Computed values

## aqueous [Ga(C2H4N4)(OH)(H2O)4]²⁺, octahedral, singlet, ligand bound by 1 ring N, protonated at ring N; ligand, in any protonation state: 3-amino-1,2,4-triazole
ωB97M-V/SMD//B3LYP-D4 with no outer waters results
intrinsic atomic orbital charge on Ga: 1.32 e
intrinsic atomic orbital charge on the 3-amino-1,2,4-triazole ligand: 0.37 e
mean intrinsic atomic orbital charge per water ligand: 0.21 e
intrinsic atomic orbital charge on the hydroxide ligand: -0.53 e
intrinsic atomic orbital charge on the most positive H: 0.446 e

## [Ga(NO3)(H2O)5]2+ cation in aqueous media, octahedral, singlet, ligand bound by 1 O; ligand, in any protonation state: nitrate
ωB97M-V/SMD//B3LYP-D4 with no outer waters results
intrinsic atomic orbital charge on Ga: 1.41 e
intrinsic atomic orbital charge on the NO3 ligand: -0.63 e
mean intrinsic atomic orbital charge per water ligand: 0.25 e
intrinsic atomic orbital charge on the most positive H: 0.459 e